Simulation summary

Formula  Case  Theory  Remark  Reaction energy (from the separated reactants to the separated products) [eV]
a-Al2O3 (7.2 OH/nm²)  reaction O-H* + GaCl3 → O-GaCl2* + HCl at a full inhibitor layer of (dimethylamino)trimethylsilane (bound by SiMe3(NMe2) + H* → SiC3H9* + C2H7N; 2.7 per nm²), less one molecule per cell,, lateral cell area: 1.11 nm²  rev-vdW-DF2//r2SCAN+rVV10  not checked against measurements; one patch of a glass that a learned potential made; the slab has a lower form  -1.02